Crystal  System  Theory  Remark  Mean ICOHP of the intact back bonds to Ga before the modification (surface N bonded to 1 H of the added atoms) [eV]  Mean ICOHP of the intact back bonds to Ga after the modification (surface N bonded to 1 H of the added atoms) [eV]
GaN(101̄0) (initially clean) + 6.1 HBr(ads) per nm²  0.99 nm² cell  r2SCAN+rVV10  from a provisional projection  -7.05  -5.64